{"formula": "RhZnTi₄", "sg": "P4/mmm", "case": "1/1 SL", "xc": "PBEsol+SOC", "average DOS within approximately ±0.4 eV of the Fermi level [states/eV per atom]": 0.748}